one Sn atom on free-standing monolayer 1H-MoS2 with a vacancy of one Mo and three of its S neighbours (cut from the upper face), where it lands from above by r2SCAN+rVV10 -> shortest Sn–S distance d_min 2.87 Å